Computed values

| Formula | Space group | Method | Result |
|---|---|---|---|
| tetragonal La2PdAu3Zn4 | P-4m2 | DFT-r2SCAN | absorption of a small sphere in water (400 to 700 nm) 28 μm²/μm³; absorption of a small sphere in water (700 to 1350 nm) 4.2 μm²/μm³ |
| C16H30N2NiO10 | P-1 | r2SCAN+rVV10 | energy above hull 196 meV/atom; cohesive energy 4.43 eV/atom; density 1.65 g/cm³ |
| tetragonal ScAg4 | I4/mmm | DFT-r2SCAN | permittivity at 633 nm (ε1) -3.8; permittivity at 633 nm (ε2) 15 |
| monoclinic ordered Rb1.5Na0.5AgAs | Pm | r2SCAN+rVV10 | energy above hull 32 meV/atom; cohesive energy 2.44 eV/atom; density 4.42 g/cm³ |